DFT results

## AlN(0001), with three F for every four top Al atoms, C atom (bonded to 3 H and N; C-N 1.49 Å; one of 2 alike) of intact adsorbed Hf(NMe2)4, coverage 1.00 per nm²
r2SCAN+rVV10 results
remark: the slab has an unscreened polarization field; partly dissociated, with a bond stretched by over 18%; a bond of the surface opens
shortest bond length C-H: 1.09 Å
longest bond length C-H: 1.10 Å
height above the adsorbate-free surface's top heavy atom: 0.7 Å